{"formula": "Eu2FHLi2Te2", "sg": "P-4m2", "case": "(1+1) SL", "xc": "HSE", "maximum local spin moment [μB]": 6.717}
{"formula": "EuHLiTe", "sg": "P4/nmm", "xc": "mBEEF", "maximum local spin moment [μB]": 6.742}
{"formula": "BMoO4", "sg": "I-4", "xc": "GGA-PBEsol", "maximum local spin moment [μB]": 0.438}
{"formula": "Fe2RbSe2", "sg": "I4/mmm", "xc": "HSE", "maximum local spin moment [μB]": 3.241}
{"formula": "MnPtSe4", "sg": "C2/m", "xc": "HSE", "maximum local spin moment [μB]": 3.817}
{"formula": "zircon-type AsDyO4", "xc": "HSE", "maximum local spin moment [μB]": 4.940}
{"formula": "CoFeGa2Ir2Mn2", "sg": "P-4m2", "xc": "HSE", "maximum local spin moment [μB]": 3.998}
{"formula": "CoFe2NiPt2", "sg": "P4mm", "xc": "HSE", "maximum local spin moment [μB]": 3.419}
{"formula": "CsGdSSe", "sg": "P2/m", "case": "(1+1) SL", "xc": "TASK", "maximum local spin moment [μB]": 6.770}
{"formula": "MnPtS2Se2", "sg": "Cm", "case": "(1+1) SL", "xc": "PBEsol+SOC", "maximum local spin moment [μB]": 2.974, "largest single-atom μ_orb (magnitude) [μB]": 0.016}
{"formula": "F2NpO2", "case": "two-dimensional (2D) nanosheet", "xc": "PBEsol+U+SOC", "maximum local spin moment [μB]": 1.089, "largest single-atom μ_orb (magnitude) [μB]": 1.922}
{"formula": "LaCmCl6", "sg": "P-6", "xc": "MVS", "maximum local spin moment [μB]": 6.556}
{"formula": "As2ErP2Pd2Y", "sg": "P4mm", "case": "(1+1) SL", "xc": "PBEsol+SOC", "maximum local spin moment [μB]": 2.383, "largest single-atom μ_orb (magnitude) [μB]": 3.229}
{"formula": "CrCu2SbTe4", "sg": "R-3m", "case": "(1+1) SL", "xc": "optB88-vdW", "maximum local spin moment [μB]": 3.106}
{"formula": "Br2Cl2MnRb2", "sg": "I4/mmm", "case": "(1+1) SL", "xc": "LDA", "remark": "not the ground state", "maximum local spin moment [μB]": 4.279, "magnetocrystalline anisotropy energy (positive for an easy axis) [meV atom⁻¹]": -0.082, "MCA energy density (+ easy axis, − easy plane) [MJ/m³]": -0.434, "element-resolved orbital moment for the most magnetic element [μB]": 0.002, "G_Hill [GPa]": 8.56, "Hill Young's modulus E_H [GPa]": 23.43}
{"formula": "AlCoFeGaIr2Mn2", "sg": "P-4m2", "case": "(2+2) SL", "xc": "HISS", "maximum local spin moment [μB]": 4.158}
{"formula": "AmBrO", "sg": "P4/nmm", "xc": "LDA+U", "maximum local spin moment [μB]": 6.099}
{"formula": "ordered Hf0.5Ti0.5Cl3", "sg": "P-31m", "xc": "HSE06+D3(BJ)", "remark": "doubtful", "maximum local spin moment [μB]": 0.002}
{"formula": "Cl2Eu2FH", "sg": "P-4m2", "case": "(1+1) SL", "xc": "PBEsol+SOC", "maximum local spin moment [μB]": 6.622, "largest single-atom μ_orb (magnitude) [μB]": 0.072}
{"formula": "O8Si2TiW", "sg": "Pmm2", "case": "(2+2) SL", "xc": "HSE", "maximum local spin moment [μB]": 0.924}
{"formula": "GdInO3", "sg": "P-3m1", "case": "(2+2) SL", "xc": "TASK", "maximum local spin moment [μB]": 6.738}
{"formula": "PbFCl-type FNdSe", "xc": "r²SCAN0", "maximum local spin moment [μB]": 2.734}
{"formula": "GdLaO8Ta2", "sg": "P2", "case": "(1+1) SL", "xc": "r²SCAN", "maximum local spin moment [μB]": 6.752}
{"formula": "AgFeCl3I", "sg": "P1", "xc": "HSE", "maximum local spin moment [μB]": 3.967}
{"formula": "wolframite-type MnMoO4", "sg": "P2/c", "xc": "HSE", "maximum local spin moment [μB]": 4.509}
{"formula": "Br6Cs2Mo", "sg": "P-3m1", "xc": "MS-PBEl", "maximum local spin moment [μB]": 1.717}
{"formula": "CuMnNaTe2", "sg": "P3m1", "xc": "LDA", "maximum local spin moment [μB]": 4.044}
{"formula": "AuCuNi6", "sg": "P2/c", "case": "(2+2) SL", "xc": "GGA-PBEsol", "remark": "doubtful: differences from other cells or methods may come from unequal k-meshes, smearings or other settings", "maximum local spin moment [μB]": 0.562}
{"formula": "AgTi", "sg": "Pmma", "xc": "LDA (VWN)", "remark": "doubtful: the result may owe much to the strain of another method's geometry", "maximum local spin moment [μB]": 0.471}
{"formula": "Co3Ge2RuSi2Y2", "sg": "Pmm2", "case": "(1+1) SL", "xc": "r²SCAN", "remark": "doubtful", "maximum local spin moment [μB]": 0.629}
{"formula": "VSnO4", "sg": "Cmmm", "case": "1 + 1 superlattice", "xc": "LDA", "maximum local spin moment [μB]": 0.784}
{"formula": "HHoO", "sg": "F-43m", "xc": "HSE", "maximum local spin moment [μB]": 3.936}